DFT results

- breakdown of Ti(HI)NI2 already adsorbed on N/Ti-terminated TiN(100) into TiNI2* and HI*: harmonic transition-state theory on r2SCAN+rVV10//rev-vdW-DF2 (remark: the same calculation in rev-vdW-DF2 missed its lab check on barriers; a bond is so stretched that an adsorbate may be little more than its pieces) 200 °C forward rate constant, log10(k/s⁻¹) 10.1, 300 °C forward rate constant, log10(k/s⁻¹) 10.5, 400 °C forward rate constant, log10(k/s⁻¹) 10.8
- titanium disilicide (space group Cmcm), Ni replacing Si, Si 4c site with nearest-neighbor Si at 2.51 Å: DFT-PBEsol (remark: not checked against measurements) formation energy above that of the most favorable Ni site, at the Ti-rich extreme where the formation energy of a native defect falls to zero 0.00 eV, formation energy above that of the most favorable Ni site, at the Si-rich extreme where the formation energy of a native defect falls to zero 0.37 eV, defect formation energy relative to the lowest-energy Ni site, with chemical potentials halfway between their extremes 0.00 eV